Simulation summary

We ran PBEsol on perovskite RbCaH3 ((001)-plane biaxial strain: +2.4%, cell clamped out of plane) (remark: doubtful) and found that its hole effective mass (harmonic mean over directions) is 1.505 m_e. We ran r²SCAN+rVV10 on MgGeIn2O5 [P3m1] (remark: doubtful) and found that its hole effective mass (harmonic mean over directions) is 2.344 m_e.